Calculated properties

oxygen vacancy close to the interface between amorphous SiO2 and (-201) β-Ga2O3, layer: amorphous SiO2, distance from interface 2: 3.1 Å, bonded atoms: 2 Si
functional: TASK
remark: one site in one model; includes a wider rearrangement of the stack; its rebonding leaves an atom further out short of a bond; not converged with the cell's size; the same calculation in HSE06 missed its lab check
ε(+2/0) above the β-Ga2O3 valence band maximum: 3.08 eV

Sn on Ga's site near the interface of amorphous Al2O3 on β-Ga2O3(-201), β-Ga2O3, 0.5 Å from interface 1
functional: TASK
remark: one site in one model; the same calculation in HSE06 missed its lab check
ε(+1/-1) above the β-Ga2O3 valence band maximum: 4.12 eV